| crystal | symmetry | theory | result |
|---|---|---|---|
| monoclinic C1 Li5 Se2 | #12 | DFT-PBEsol | atomic volume 16.1 A^3/atom |
| V6PdSi | Pm-3 | DFT-r2SCAN | modulus of rigidity (G) 91 GPa; Young's modulus 237 GPa |